crystal & symmetry & case & method & remark & m_e* [m₀] \\
\hline
C4H5BrClN3 & P-1 & +4.5% biaxial strain in the (001) plane & rVV10 & doubtful & 3.35 \\
Cs2Na2HfS4 & No. 21 & - & PBEsol & - & 0.47 \\
Al2SeS & No. 11 & on the lattice of Ga2SeS & MS-PBEl & doubtful & 0.43 \\
Ga4AlP5 & No. 160 & +1.6% biaxial strain in the (0001) plane & LDA & - & 0.18 \\
C6H14P4O4Te2 & No. 2 & +1.2% biaxial strain in the (001) plane & rVV10 & - & 0.97 \\
C2H2N6O4 & No. 14 & at 6 GPa & LDA & doubtful & 4.52 \\
AsCl5 (arsenic pentachloride) & No. 12 & - & LDA & - & 0.63 \\
YBiO3 & No. 164 & - & PBEsol & - & 0.56 \\
In2GaAlP4 & No. 160 & +1.6% biaxial strain in the (0001) plane, other dimensions held & LDA & - & 0.09 \\
C2HgN2 & No. 122 & +1.5% shear strain between [110] and [001] & EV93 & - & 1.54 \\
Cu6TaVTe8 & No. 115 & +2% biaxial strain in the (110) plane & r2SCAN & - & 1.27 \\
Ba3SrO4 & No. 38 & - & LDA & - & 0.43 \\
HgGa4As4S & No. 160 & -1.2% biaxial strain in the (10-10) plane & r2SCAN & - & 0.06 \\
SrMgS2O8 & No. 148 & - & WC & - & 0.49 \\
C6H10Br2HgN2S4 & P-1 & at 6 GPa & rVV10 & - & 1.49 \\
Cd3MgS3Se & No. 38 & - & PBEsol & - & 0.13 \\